Compound & System & Theory & Remark & Result \\
\hline
surface reaction SiH3CH3_ads → SiH2CH3_ads + H_ads on single-crystal W(110) & - & r2SCAN+rVV10//rev-vdW-DF2 & not checked against measurements & ΔE_rxn (species adsorbed separately) -0.41 eV \\
otherwise adsorbate-free Si(001)-(2×1) & reaction Si2H5* → SiH(SiH3)* + H* (decomposition of an adsorbed fragment; the group's H moves to a surface Si atom that is two bonds from its site, and its Si atom bonds to a surface Si atom that is two bonds from its site) at the two atoms of one dimer (Si-Si2H5 and Si-H), 2.36 nm² simulation cell & HSE06-D3(BJ)//r2SCAN+rVV10 & not checked against measurements; a bare dimer is flat rather than buckled in some state; its electronic state is in doubt; other bonds change too & reaction energy, E(products) − E(reactants) -0.52 eV \\